Simulation summary

r2SCAN+rVV10 gives Ag [Im-3m] a mean surface energy of the equilibrium shape of 1.23 J/m², a flatness of the equilibrium shape of 1, an elongation of the equilibrium shape of 1, a sphericity of the equilibrium shape of 0.97 and a formation energy of a 5 nm particle of 0.198 eV per atom. Measurements on Ag (Fm-3m) find a mean surface energy of 1.14 J/m² (crystal-vapor).